Simulation summary

TiSb2O6F2 in P-3, no. 147 by r2SCAN+D3(BJ) (remark: without LO-TO splitting) → highest zone-center phonon frequency 862 cm-1